| Formula | Space group | Theory | Result |
|---|---|---|---|
| Ge3Se4 | Pm | r2SCAN+rVV10 | calculated band-gap energy 0.00 eV |
| ScSnSbS5 | P21/m | HSE06+D3 | calculated direct band gap 1.38 eV; ρ 4.13 g/cc |
| Ba2HfOS3 | P4/nmm | r2SCAN | magnetic moment per atom 0.00 μB/atom |
| RbScCl3 | Pnma | HSEsol | highest magnetic moment on any atom 0.66 Bohr magnetons; magnetisation μ_0M 0.00 T; energy of the lowest non-ferromagnetic order relative to the ferromagnetic state -7 meV per magnetic atom |